DFT results

With r2SCAN+rVV10, we obtain for one Re atom on free-standing graphene with a four-atom hole (one C and its three neighbours) (remark: this method missed its lab check) a formation energy at the most stable site, referenced to bulk Re of 1.47 eV and an energy of the lowest-energy site referenced to the adatom on the pristine sheet of -6.33 eV.
Calculations on isolated Re atom on suspended pristine bilayer SiO2 (hexagonal) with r2SCAN+rVV10 (remark: this method missed its lab check) yield a formation energy at the most stable site, referenced to bulk Re of 7.80 eV and a transition-state energy of through-layer migration, bulk rhenium as reference of 8.98 eV.
With r2SCAN+rVV10, we obtain for one Re atom on free-standing pristine monolayer GaS (remark: this method missed its lab check; may not be converged; the highest hop lies on one face, not in the crossing) a transition-state energy of through-layer migration, bulk rhenium as reference of 7.68 eV.